Simulation summary

gallium zinc oxide (amorphous, 1 Ga per 1 Zn), Zn atom (with a share of the trapped electrons; neighbours O at 2.00, 2.09 and 2.10 Å; nearest metal Zn at 2.50 Å; 4.71 Å from the defect) at interstitial H (charge -1; as a hydroxyl; nearest metals Ga at 2.3 Å, Zn at 2.5 Å, Zn at 2.8 Å, Zn at 2.9 Å and Zn at 3.0 Å) by HSE06 on r2SCAN geometries (remark: such values missed their lab check; a learned potential made the glass; metals trap two of the electrons, and in HSE06 such forms are almost never as stable as charge +1; includes a lasting rearrangement of the glass) → ⁶⁷Zn quadrupole coupling C_Q (eQV_zz/h) 20.3 MHz, EFG asymmetry parameter η 0.80
initially clean Pt(111) after adsorption of 7.5 Cl atoms per nm², surface area of 0.80 nm² per cell by r2SCAN+rVV10 (remark: from a provisional projection; r2SCAN+rVV10's magnetism here may be an artefact) → average back-bond ICOHP to Pt before surface modification (bonds that stay intact, surface Pt that receives 1 added Cl) -1.08 eV, mean ICOHP of the intact Pt–Pt back bonds after modification, for surface Pt bonded to 1 added Cl -1.01 eV
gas-phase reaction CH3OH → CH2OH + H by ωB97M-V//PBE0-D3(BJ) (remark: not checked against measurements) → molar enthalpy of reaction at 298 K 398.3 kJ mol⁻¹
gas-phase reaction SnHBr3 → SnHBr2 + Br by a collision-limit estimate on PBE0-D3(BJ) (remark: not checked against measurements) → log10 of an upper bound on the high-pressure rate constant in s⁻¹ at 200 °C -16.0, log10 of an upper bound on the high-pressure rate constant in s⁻¹ at 300 °C -10.2, log10 of an upper bound on the high-pressure rate constant in s⁻¹ at 400 °C -6.1
CoSi2(111) without adsorbates, its outer trilayer consisting of one Co plane between two Si planes, C atom (bonded to O and 2 C, and to Si of the surface) of intact adsorbed acetone, θ = 0.91 nm⁻² by PBEsol ΔSCF on r2SCAN+rVV10 geometries (remark: not checked against measurements; a bond of the surface opens) → core-level C 1s binding-energy shift (relative to C bonded to O and 2 C in gaseous acetone, after adding the adsorbate-free surface's work function) -3.24 eV
the reaction CH3C(O)N* → CH3CO* + N* on Ni(111) by optB88-vdW//rev-vdW-DF2 (remark: not checked against measurements) → reaction energy for separately adsorbed reactants and products 0.38 eV
gaseous SiF3(OSiMe3), name: trifluoro(trimethylsiloxy)silane by ωB97X-D3(BJ) → ZPE 3.451 eV
aqueous oxidation of the Si-H bond of Si(SiH3)3-H (a cluster model of silicon) by H2O2 with HCl, 3 additional explicit water molecules, 1 M preassociated etchant, single-step oxidation by LC-ωPBE-D3(BJ)/SMD//B3LYP-D4 (remark: this method missed its lab check) → Gibbs free energy of association of the separated reactants into the reactant complex at 25 °C 28.4 kJ mol⁻¹, Gibbs energy of the transition state relative to the separated reactants (Si-O forms, H-O forms, Si-H breaks, O-O breaks and H transfer, 25 °C) 159.7 kJ/mol, ΔGPC relative to isolated reactants (T = 25 °C) -393.7 kJ mol⁻¹
Si-terminated MnP-type RhSi(011) with Ti substituted for one Rh atom 0.5 Å below the surface, indexed with b < a < c by rev-vdW-DF2 (remark: this method missed its lab check on pure metals) → substitutional energy of Ti at the Rh site (μ_Ti and μ_Rh from the pure solids) 0.99 eV, segregation energy relative to the equivalent site 3.3 Å below the surface (negative if this site is favored) 0.19 eV
indium gallium oxide (amorphous, 1 In per 2 Ga), Ga atom (with a share of the trapped electrons; neighbours O at 1.87, 1.87 and 1.89 Å; nearest metal In at 2.49 Å; 1.61 Å from the defect) at an O vacancy (charge 0; the missing O was bonded to 1 In and 2 Ga; nearest metals Ga at 1.6 Å, Ga at 1.8 Å, In at 2.2 Å, Ga at 3.2 Å and Ga at 3.5 Å) by DFT-r2SCAN (remark: such values missed their lab check; a learned potential made the glass; the sign means little, as η is near 1) → ⁷¹Ga C_Q 16.4 MHz, EFG asymmetry parameter η 0.96
amorphous Si3N4 with 4.3 NH2 and 4.3 NH per nm², reaction N-H* + MoO2(acac)2 → N-MoO2(acac)* + Hacac (MoO2(acac)2 = bis(acetylacetonato)dioxomolybdenum) at a full inhibitor layer of acetylacetone (enol) (bound by Hacac + NH2* → C5H7O2* + NH3; 3.4 per nm²), less one molecule per cell,, 1.16 nm² cell, gas at 10 Pa by transition-state theory on ωB97M-V//r2SCAN+rVV10 (remark: not checked against measurements; its edge-sharing tetrahedra may be unusually reactive; one patch of a glass that a learned potential made; the slab has a lower form; with estimated vibrations) → log10(k_−1/s⁻¹) for the reverse step at 250 °C 1.6, log10 of the reaction probability per surface collision at 250 °C -17.3
(benzene)(1,3-cyclohexadiene)ruthenium adsorbed on Si0.5Ge0.5(100)-(2×1), with one H on each dimer atom, coverage 0.82 per nm², reacted: RuC12H15 (with H from the surface, on Si), 3 Ru-C bonds opened by ωB97M-V//r2SCAN+rVV10 (remark: not checked against measurements; one random arrangement of the alloy; other products may be lower) → reactive adsorption energy from the gas (negative if exothermic) -0.54 eV
single Ru adatom on Ru(0001) with 25% of the surface-layer atoms replaced by Au by DFT-PBEsol (remark: not checked against measurements; the added element's arrangement is assumed) → minimum activation energy for surface diffusion by hopping 1.675 eV
wurtzite-phase AlN (0001) layer between two grounded Si-terminated CoSi2 (001) contacts, 8 cation planes thick, fluorite-type CoSi2 strained to fit the film, abrupt single-domain model, at the interface that the polarization points away from by r2SCAN+rVV10 (remark: not checked against measurements; an electrode reconstructed) → N(film)–Si(electrode) contacts per unit interface area 12.0 per nm², d_min(N_film–Si_electrode) 1.86 Å, ⟨d⟩ of N(film)–Si(electrode) contacts 1.90 Å
otherwise clean Si(001)-(2×1) with one C substituent in the nearest equivalent top site unbonded to the site, reaction SiH3* → SiH2* + H* (decomposition of an adsorbed fragment; the group's H moves to a surface Si atom that is three or more bonds from its site, and its Si atom bonds to a surface Si atom that is bonded to its site) at the two atoms of one dimer (Si-SiH3 and Si-H), A = 2.36 nm² per surface cell by HSE06-D3(BJ)//r2SCAN+rVV10 (remark: r2SCAN+rVV10 missed its lab check on barriers; a bare dimer is flat rather than buckled in some state; a lower path may exist; a spin crossing wasn't calculated; a structure isn't fully relaxed; its electronic state is in doubt) → activation energy Ea 1.12 eV
amorphous InGaZnO4, O atom (bonded to 2 In and 1 Zn; 2.97 Å from the defect) at an O vacancy holding one H (charge +1; as H on metal; the missing O was bonded to 2 In, 1 Ga and 1 Zn; nearest metals In at 2.0 Å, Zn at 2.1 Å, Ga at 2.2 Å, In at 2.8 Å and Zn at 3.2 Å) by DFT-r2SCAN (remark: such values missed their lab check; a learned potential made the glass) → ¹⁷O quadrupolar coupling constant C_Q 5.50 MHz, EFG asymmetry parameter η 0.50
the reaction cyclo[CH2CH2CH2CH2CHCH]* → cyclo[CH2CH2CH2CHCHCH]* + H* on Si-terminated C49-TiSi2(021) (axes a < c < b) by harmonic transition-state theory on rev-vdW-DF2 (remark: this method missed its lab check on barriers; the surface itself rearranges) → log10 of the reverse rate coefficient in s⁻¹ per surface site at 300 °C, for unit coverages of the reacting species 5.9
NiSi (Pnma, orthorhombic), C atoms dispersed at random in the lattice interstices, 12.0 defects/100 lattice sites, MLIP-chosen starting site by LDA on PBEsol geometries (remark: the interstitials may not be on their most stable site; the lattice partly rebuilt itself on relaxing; a cell changed shape, which a film might not allow) → DOS at EF 0.32 states/(eV atom)
S out-diffusion at the Al-terminated θ-CuAl2(001) surface, 1.4 S atoms/nm², from its most stable site 2.15 to 5 Å deep to that on the surface by BEEF-vdW on rescaled rev-vdW-DF2 geometries (remark: not checked against measurements) → overall barrier height excluding zero-point energy 0.53 eV
a-HfO2 (6.7 OH/nm²), dichlorobis(cyclopentadienyl)hafnium adsorbed, 10 Pa gas pressure, 1.19 nm² cell by transition-state theory on rev-vdW-DF2//r2SCAN+rVV10 (remark: not checked against measurements; one patch of a glass that a learned potential made) → log10 θ_mol,eq (fractional, non-reactive) at 250 °C -3.3
interstitial nitrogen in an m-HfO2(010) stack contacted on both sides by Pt(111) electrodes, 1.2 Å from the outermost atomic plane of the electrode at interface 1, 9.4×10¹³ cm⁻² by DFT-r2SCAN (remark: one site in one model; not checked against measurements) → formation energy with EF at the electrode Fermi level, relative to N2 molecules 0.29 eV
Cl⁻ formation from gaseous TeO2Cl by electron-induced ion-pair dissociation, leaving TeO2⁺ by PBE0-D3(BJ)//ωB97X-D3(BJ) (remark: not checked against measurements) → thermochemical threshold Eth(0 K) 8.54 eV
As dangling bond (backed by one Al, one Ga and one In) near the interface of Al2O3 on As-terminated In0.5Ga0.5As(001), 1.1 Å into the In0.5Ga0.5As from interface 1, the upper As-terminated (001) face of In0.5Ga0.5As against Al2O3, total charge 0, reaction: among the atoms of As• + HF, a step that breaks F-H and forms As-H by DFT-HSE06 (remark: one path at one site in one model; a more direct path may be much lower; not checked against measurements) → transition-state energy, ETS, with the bare neutral dangling bond and HF in the gas phase as the energy zero 0.33 eV
Si, substitutional bismuth atom complexed with the fluorine interstitial, in the q = 0 charge state by DFT-r2SCAN (remark: such values missed their lab check; one k-point can split like atoms by about 0.3 eV; the frozen core may make Si's shifts 10 to 20% too large) → Si 2p initial-state CLS (binding-energy scale, perfect-crystal reference) of one atom at a distance of 0.5 Å from the defect centre 0.53 eV, ΔEB(Si 2p) relative to the perfect crystal (initial state, mean of 3 atoms 2.5 Å from the defect centre) -0.18 eV, ΔEB(Si 2p) relative to the perfect crystal (initial state, mean of 3 atoms 3.9 Å from the defect centre) -0.08 eV, ΔEB(Si 2p) relative to the perfect crystal (initial state, mean of 3 atoms 4.1 Å from the defect centre) 0.20 eV, ΔEB(Si 2p) relative to the perfect crystal (initial state, mean of 3 atoms 4.5 Å from the defect centre) -0.10 eV, Si 2p initial-state CLS (binding-energy scale, perfect-crystal reference) of one atom at a distance of 4.6 Å from the defect centre 0.05 eV